formula  space group  method  remark  result
BaNi2Ga5  Immm  r2SCAN  metallic, and in good metals electrons carry most of the heat  bulk-to-shear modulus ratio 1.43; longitudinal wave speed c$_{L}$ 4.41 km/s; transverse speed of sound 2.65 km/s; mean sound speed 2.94 km/s; T$_{Debye}$ 333 K; κ$_{ph}$,min 0.78 W m⁻¹ K⁻¹
Ag1 F1 La1 Sb1  P4/nmm  r2SCAN shifted to the HSE06 gap  -  n$_{⊥c}$ (λ = 589 nm) 4.18; refractive index for 589 nm light polarised parallel to the c-axis 4.88
Ir1 Ru2 W1  Amm2  r2SCAN  -  unscreened Drude plasma energy 4.66 eV; lowest of the three principal unscreened plasma energies 4.60 eV; solar absorptance α$_{s}$ (opaque) 37 %; VLT (10 nm film) 9 %; hyperbolic window width 0.00 eV; mean imaginary dielectric constant ε₂ due to interband transitions at wavelengths of 800 to 2500 nm 47
Ag1 Sn2  I4/mcm  r2SCAN  -  ħω_p 7.02 eV; r.m.s. Fermi speed 10.7 ×10⁵ m/s; electrical resistivity times electron MFP 11.3 ×10⁻¹⁶ Ω m²; minimum plasma energy ħω_p 6.89 eV; max. plasma freq. 7.29 eV; ρλ product along the best axis 10.7 ×10⁻¹⁶ Ω m²